Simulation summary

HfSSe₃Ta (P3m1), neutral tantalum antisite on the hafnium site, 24-atom cell, from the pure elements by HSE06+D3(BJ) (remark: doubtful: it includes the strain energy of another functional's geometry) => defect formation energy 2.06 eV
Cd6HgTe7 (P1), neutral H interstitial, 28-atom cell, from the pure elements by PET-OMAD-S (machine-learned potential) => defect formation energy 0.99 eV
Al₃MgSr (I4̄m2), neutral aluminum vacancy (4-fold site), 45-atom cell, from the pure elements by r2SCAN meta-GGA => defect formation energy 2.09 eV
Cd3Zn2S5 (Imm2), neutral Cd interstitial, 30-atom cell, from the pure elements by GGA-PBEsol => defect formation energy 3.08 eV